formula	space group	case	functional	electronic density of states near the Fermi level (within about 0.2 eV) [states/eV per atom]
TiIrCuAl	F-43m	(110) facet, thickness t = 8.5 Å	DFT-PBEsol	0.741